Task: estimate the DFT (PBEsol) result for InGa2N3 (P3m1).
Answer: bulk modulus 163 GPa